formula  symmetry  case  method  remark  result
PtHg2GaPb2  R-3m  neutral Pt on the Ga site (Pt(Ga)), simulation box of 24 atoms  GGA-PBE  -  density of states N(E) averaged over approximately EF ± 0.4 eV 0.418 states/eV per atom
Mo3ReS8  Pmm2  -  rev-vdW-DF2  doubtful: the average over energy may be far from the value at the Fermi level itself, and can even change the other way  density of states N(E) averaged over approximately EF ± 0.4 eV 0.260 states/eV per atom
NiAl  P4/mmm  Fe substituting for Ni, under -1% of biaxial strain in the (001) plane, 25% Fe  GGA-PBEsol  -  density of states N(E) averaged over approximately EF ± 0.4 eV 0.489 states/eV per atom; spin polarization around the Fermi energy 15.24 %; total magnetization of the cell 0.956 μB; maximum spin magnetic moment on a single atom 0.907 μB
BaSr2Hg3  P-3m1  -  LDA  -  density of states N(E) averaged over approximately EF ± 0.4 eV 0.673 states/eV per atom
pyrite copper disulfide  -  -  r2SCAN+D3(BJ)  -  density of states N(E) averaged over approximately EF ± 0.4 eV 0.454 states/eV per atom
NbWS2Se2  P3m1  Sb substituting for Se (next to 3 Nb), 1 in 8  LDA  -  density of states N(E) averaged over approximately EF ± 0.4 eV 0.345 states/eV per atom
cubic ReO3  Pm-3m  -  r²SCAN  -  density of states N(E) averaged over approximately EF ± 0.4 eV 0.218 states/eV per atom
niobium disulphide  -  two-dimensional (2D) nanosheet  GGA-PBEsol  -  density of states N(E) averaged over approximately EF ± 0.4 eV 0.503 states/eV per atom
Li3TlTe3  Pm-3m  -  GGA-PBEsol  -  density of states N(E) averaged over approximately EF ± 0.4 eV 0.368 states/eV per atom
TaWCo3Cu  R3m  -  GGA-PBE  -  density of states N(E) averaged over approximately EF ± 0.4 eV 1.296 states/eV per atom
ordered Co2Si0.5Ge0.5  Pmc21  substitutional Fe on the Co site (Fe(Co)) (next to 8 Co, 3 Ge and 2 Si), doped with 12.5% iron  LDA  -  density of states N(E) averaged over approximately EF ± 0.4 eV 1.081 states/eV per atom; spin polarization around the Fermi energy -10.65 %; total magnetization of the cell 2.403 μB; maximum spin magnetic moment on a single atom 0.972 μB
lithium osmate  R-3c  substitutional Bi on the Os site (Bi(Os)), 1 in every 8 substituted  r²SCAN  -  density of states N(E) averaged over approximately EF ± 0.4 eV 0.516 states/eV per atom
B2 CoFe  Pm-3m  -  MS2  doubtful  density of states N(E) averaged over approximately EF ± 0.4 eV 0.480 states/eV per atom; spin polarization around the Fermi energy -42.41 %
rock salt protactinium nitride  -  neutral N vacancy (V(N)), simulation box of 32 atoms  GGA-PBEsol  -  density of states N(E) averaged over approximately EF ± 0.4 eV 1.037 states/eV per atom
Si7C  P-43m  substitutional F on the C site (F(C)), 1 in every 4 substituted  GGA-PBE  -  density of states N(E) averaged over approximately EF ± 0.4 eV 0.180 states/eV per atom
Pt2PbO4  P-1  -  GGA-PBEsol  doubtful  density of states N(E) averaged over approximately EF ± 0.4 eV 0.295 states/eV per atom